First-principles data

Substitutional nickel on the gallium site (Ni_Ga) in monoclinic CaGa2O4 was studied in r2SCAN, against HSE06's band edges, where its donor level below the CBM equals 3.67 eV, its energy of the defect's acceptor level (E_VBM = 0) equals 2.97 eV and its min(E_T − E_V, E_C − E_T) for the deepest defect level equals 1.91 eV. Within r2SCANh, Zn15RhO16 (Cm) (remark: the magnetic order is undecided) is found to have a largest site-resolved magnetic moment of 1.90 Bohr magnetons, a magnetisation μ_0M of 0.09 T and an energy change from FM to the most stable non-FM ordering of 0.0 meV per magnetic atom. Within DFT-r2SCAN, the (110) surface of Ba5Sb2O2 (P4/mmm) is found to have a surface energy of 0.54 J m⁻². C4Hf4Zr (31-2) (C2/m) was studied in DFT-r2SCAN, where its vacuum work function equals 3.47 eV.